Computed values

## La2MgRh4P3 (P-4m2, #115)
r2SCAN results
ħω_p: 2.91 eV
rms electron group velocity at EF: 3.63 ×10⁵ m/s
ρ·λ: 22.9 ×10⁻¹⁶ Ω m²
minimum plasma frequency: 2.22 eV
highest plasma frequency ωp in any direction: 3.19 eV
figure of merit ρλ along the optimal transport axis: 19.4 ×10⁻¹⁶ Ω m²

## ScNb4C4 (I4/m, #87)
r2SCAN results
R at λ = 450 nm: 48 %
R at λ = 550 nm: 53 %
R at λ = 633 nm: 52 %
R at λ = 650 nm: 51 %

## PbPtBr6 (C2/c, #15)
r2SCAN+rVV10 results
NN Pt–Br separation: 2.47 Å
NN Pb–Br separation: 2.99 Å

## Ba5P5I3 (C2/m)
r2SCAN+rVV10 results
number of electrons in occupied 5p states per Ba atom: 6.0
occupied Ba 5p band center relative to the Fermi level: -13.79 eV
number of electrons in occupied 3p states per P atom: 4.2
number of electrons in occupied 5p states per I atom: 5.7
occupied I 5p band center relative to the Fermi level: -3.61 eV

## CaZn13 (Fm-3c, #226)
r2SCAN results
ħω_p: 3.63 eV
rms electron group velocity at EF: 7.02 ×10⁵ m/s
ρ·λ: 28.9 ×10⁻¹⁶ Ω m²

## Co2Rh5Ir2 (C2/m, #12)
r2SCAN results
magnetization M: 0.00 μB/atom

## EuMgPd (Pnma)
r2SCAN results
volume-normalised absorption cross-section of a small spherical particle in water over 400–700 nm: 26 μm²/μm³
volume-normalised absorption cross-section of a small spherical particle in water over 700–1350 nm: 5.5 μm²/μm³

## Mn2Pd2PtAu2 (C2/m)
r2SCAN results
NN Mn–Pd separation: 2.67 Å
nearest-neighbour spacing d(Au–Au): 2.75 Å
NN Mn–Pt separation: 2.75 Å

## LaPd5As (P4/mmm, #123)
r2SCAN results
V/N: 17.8 Å³ per atom

## ZrAuSb2 (Amm2, #38)
r2SCAN results
number of electrons in occupied 5p states per Sb atom: 3.5
occupied Sb 5p band center relative to the Fermi level: -3.15 eV

## NbCo4Ir (F-43m, #216)
r2SCAN results
Fermi-level DOS including spin-orbit effects: 0.77 per eV per atom
SOC-corrected cohesive energy: 5.39 eV per atom

## HfTi3Mn2 (P4/mmm)
r2SCAN results
real dielectric function ε1(633 nm): -0.68
ε″(633 nm): 14